Within DFT-LDA, a neutral Se vacancy (site 2 of 3) in ordered ZnS0.25Se0.75 in Cm (relative to the pure elements, supercell of 32 atoms) (remark: doubtful: it includes the strain energy of another functional's geometry) is found to have a formation energy of 3.73 eV.
Within DFT-LDA, Br substituting for Te in In3Y10Te3 in P-62m (1 of 6 replaced) (remark: doubtful: it includes the strain energy of another functional's geometry) is found to have a substitution energy of 0.69 eV.